Computed values

With PBEsol, we obtain for Ba2SiSe5 (space group Cm) a conduction-band effective mass of 0.90 m_0. With WC, we obtain for zircon-type YAsO4 (space group I41/amd) a conduction-band effective mass of 0.46 m_0.